First-principles data

Calculations on the reaction O-H* + O-Hf(NEtMe)3* → (O)2Hf(NEtMe)2* + HNEtMe (later ligand exchange; following O-H* + Hf(NEtMe)4 → O-Hf(NEtMe)3* + HNEtMe; the grafted Hf is bonded to one O and two OH of the surface) on hydroxylated (0001) surface of α-Al2O3 with a bridging OH density of 15.3 nm⁻² (cell cross-section 1.37 nm² parallel to the surface) with r2SCAN+rVV10 (remark: not checked against measurements) yield a reaction energy to the separated products of 0.77 eV, a reaction energy to the separated products at the best site found of 0.18 eV, a reaction energy to the adsorbed products, before desorption of -0.25 eV and an energy of desorption of the gaseous product of 1.02 eV.

Calculations on the (Al_Ga–V_Zn) defect complex in ZnGaInO4 in P2/m, No. 10 (Ga and Zn ordered in rows, charge -1, spin 1/2, about C1 symmetry, nucleus: Zn with 4 O at 1.97 to 1.99 Å, 1.99 Å from the atom with the most spin) with HSE (remark: this charge is never the stable one) yield an eQV_zz/h (⁶⁷Zn) of 10.6 MHz, an EFG asymmetry (V_xx − V_yy)/V_zz of 0.23, a Voronoi atomic spin population ρ of 0.001 electrons, a s-projected spin magnetization within the atom's PAW sphere of -0.004 electrons, a spin-up minus spin-down p occupation in the atom's PAW sphere of -0.006 electrons and a d-projected spin magnetization within the atom's PAW sphere of 0.010 electrons.